Calculated properties

Task: estimate the HSE06 result for Fe$_{2}$Co$_{3}$Ga (space group C2/m, #12).
Answer: theoretical energy band gap 0.00 eV